We ran r2SCAN meta-GGA on orthorhombic La2In3Sn3 [Pmmm, #47] and found that its La 5d orbital occupancy per atom is 2.4, its La 5d-band center vs. EF (occupied states) is -2.48 eV, its La 4f orbital occupancy per atom is 0.2, its La 4f-band center vs. EF (occupied states) is -1.13 eV, its In 5s orbital occupancy per atom is 1.2 and its In 5s-band center vs. EF (occupied states) is -5.08 eV.
When orthorhombic Zr3Ir2Pd [Cmmm, #65] is calculated with r2SCAN meta-GGA, the Zr 4d orbital occupancy per atom is 3.0, the Zr 4d-band center vs. EF (occupied states) is -3.06 eV, the Ir 5d orbital occupancy per atom is 8.0, the Ir 5d-band center vs. EF (occupied states) is -3.45 eV, the Pd 4d orbital occupancy per atom is 9.2 and the Pd 4d-band center vs. EF (occupied states) is -3.81 eV.